Calculated properties

When Pt_i in monoclinic Ga2O3 is calculated with r2SCAN (remark: the spin is unsure; a lower state may be missing; this charge state isn't settled), the local magnetic moment on the Pt atom in charge state +5, within its PAW sphere is 0.36 μB.

We ran r2SCAN on diffusion of Ta-site Ni via Ta vacancies in bcc Ta (path: the lowest for long-range travel) (remark: the same calculation in PBEsol missed its lab check) and found that its migration volume (positive if pressure raises the barrier) is 2.6 Å^3, its rate of change of the diffusion barrier with equibiaxial tensile strain in the (110) plane, lowest value over orientations is -57 meV/%, its highest slope of migration energy vs. tensile biaxial strain in the (110) plane among hop orientations is -5 meV/% and its dE_m/dε (uniaxial stress ∥ [100], tensile ε > 0) is -8 meV/%.

We ran scalar-relativistic r2SCAN on an isolated pair of neutral Mg and Nb atoms (lowest electronic state found, classical scattering by the repulsive part of the potential, Nb striking Mg at rest, by laboratory energy) (remark: not checked against measurements) and found that its S_n at 482 eV is 588 eV Å², its S_n at 1447 eV is 980 eV Å², its S_n at 4823 eV is 1580 eV Å² and its S_n at 14468 eV is 2230 eV Å².

We ran r2SCAN+rVV10 on LaScO3 in its perovskite form (epitaxial (111) film, in-plane biaxial strain of 0%, orthorhombic Pnma) (remark: not checked against measurements; functionals give different space groups) and found that its effective coordination number of Sc is 6, its max. Sc displacement from ideal site is 0.00 angstrom and its max. O displacement from ideal site is 0.59 angstrom.

When monoclinic LaRuSi2 (space group P21/m) (r2SCAN-relaxed structure, b < a < c) is calculated with HSE06 + Boltzmann transport with a constant mean free path (remark: the same calculation in r2SCAN missed its lab check; a component's sign depends on the scattering that is assumed), the ordinary ⟨R_H⟩ (295 K, B → 0, orientation average) is 2.14 ×10⁻¹⁰ m³/C.

When the gas-phase dissociative electron attachment e⁻ + ZnEtF → ZnEt⁻ + F is calculated with PBE0-D3(BJ)//ωB97X-D3(BJ) (remark: not checked against measurements), the E_th (thermochemical, 0 K) is 4.60 eV.

When Os on Ga's site in wurtzite GaN (space group P63mc) (net spin 2 μB at charge +3 and 1 μB at charge +2) is calculated with HSE06, the (3+/2+) defect level above the top of the valence band is 0.39 eV and the (3+/2+) defect level below the bottom of the conduction band is 2.82 eV.

We ran ωB97M-V without VV10//ωB97X-D3(BJ) on gaseous SiClI2 (name: chlorodiiodosilyl radical) (remark: not checked against measurements) and found that its static electronic polarizability (α_xx + α_yy + α_zz)/3 is 17.1 Å^3.